{"compound": "Ba7Ta3O15", "space_group": "P1", "method": "DFT (r2SCAN)", "theoretical electronic band gap [eV]": 0.9}
{"compound": "La3Ir0.25Ta0.75O7", "space_group": "Cmcm", "system": "random substitutional alloy", "method": "hybrid DFT (HSE06)", "theoretical electronic band gap [eV]": 1.9}
{"compound": "GaTe0.114S0.886", "space_group": "P6_3/mmc", "system": "random substitutional alloy", "method": "hybrid DFT (HSE06)", "remark": "The cell didn't keep the structure that is given, since the atoms of one kind of site moved 0.13 Å together, so its values are those of a distorted form", "theoretical electronic band gap [eV]": 2.2}
{"compound": "Mg0.25Zn0.75SiP2", "space_group": "I-42d", "system": "random substitutional alloy", "method": "hybrid DFT (HSE06)", "theoretical electronic band gap [eV]": 2.0}
{"compound": "CaMg2(SO4)3", "space_group": "P63/m", "method": "DFT (r2SCAN)", "theoretical electronic band gap [eV]": 6.6}
{"compound": "Zn0.75Cu0.25WO4", "space_group": "P2/c", "system": "random substitutional alloy", "method": "hybrid DFT (HSE06)", "theoretical electronic band gap [eV]": 3.4}
{"compound": "BaMo0.35W0.65O4", "space_group": "I4_1/a", "system": "random substitutional alloy", "method": "hybrid DFT (HSE06)", "theoretical electronic band gap [eV]": 5.7}
{"compound": "IrSbS0.75Te0.25", "space_group": "P2_13", "system": "random substitutional alloy", "method": "hybrid DFT (HSE06)", "theoretical electronic band gap [eV]": 1.9}
{"compound": "Ge5TeSe4", "space_group": "C2/m", "method": "DFT (r2SCAN)", "theoretical electronic band gap [eV]": 0.2}
{"compound": "Sn0.619Mo0.381S2", "space_group": "P-3m1", "system": "random substitutional alloy", "method": "hybrid DFT (HSE06)", "theoretical electronic band gap [eV]": 0.8}
{"compound": "AlP0.923N0.077", "space_group": "F-43m", "system": "random alloy", "method": "hybrid DFT (HSE06)", "theoretical electronic band gap [eV]": 2.1}
{"compound": "Cu3Sb0.25As0.75S4", "space_group": "I-42m", "system": "random substitutional alloy", "method": "hybrid DFT (HSE06)", "theoretical electronic band gap [eV]": 0.7}
{"compound": "Lu1.3Sc0.7Si2O7", "space_group": "C2/m", "system": "random substitutional alloy", "method": "hybrid DFT (HSE06)", "theoretical electronic band gap [eV]": 6.6}
{"compound": "Ti3VO7", "space_group": "P1", "system": "random substitutional alloy", "method": "hybrid DFT (HSE06)", "theoretical electronic band gap [eV]": 1.0}
{"compound": "ZnSn0.75Ge0.25As2", "space_group": "I-42d", "system": "random alloy", "method": "hybrid DFT (HSE06)", "theoretical electronic band gap [eV]": 0.8}
{"compound": "Ge0.629Pb0.371Te", "space_group": "R3m", "system": "random substitutional alloy", "method": "hybrid DFT (HSE06)", "theoretical electronic band gap [eV]": 1.0}
{"compound": "Sc0.5Lu1.5O3", "space_group": "Ia-3", "system": "random substitutional alloy", "method": "hybrid DFT (HSE06)", "theoretical electronic band gap [eV]": 5.6}
{"compound": "CaV1.5Cr0.5O4", "space_group": "P2_1/c", "system": "random substitutional alloy", "method": "hybrid DFT (HSE06)", "theoretical electronic band gap [eV]": 2.7}
{"compound": "Al0.25Ir0.75F3", "space_group": "R-3c", "system": "random substitutional alloy", "method": "hybrid DFT (HSE06)", "theoretical electronic band gap [eV]": 3.5}
{"compound": "Zn0.625Ni0.375O", "space_group": "P6_3mc", "system": "random substitutional alloy", "method": "hybrid DFT (HSE06)", "remark": "The cell didn't keep the structure that is given, since it was strained by 4%, so its values are those of a distorted form", "theoretical electronic band gap [eV]": 2.0}
{"compound": "BiInO2", "space_group": "P6_3/mmc", "method": "DFT (r2SCAN)", "theoretical electronic band gap [eV]": 0.0}
{"compound": "BiAs", "space_group": "R3m", "method": "r²SCAN+rVV10", "theoretical electronic band gap [eV]": 0.0}
{"compound": "BaMo0.5Zr0.5O3", "space_group": "P4/mmm", "system": "random alloy", "method": "hybrid DFT (HSE06)", "theoretical electronic band gap [eV]": 1.3}
{"compound": "Cu2CdSi0.375Ge0.625S4", "space_group": "Pmn2_1", "system": "random substitutional alloy", "method": "hybrid DFT (HSE06)", "theoretical electronic band gap [eV]": 1.9}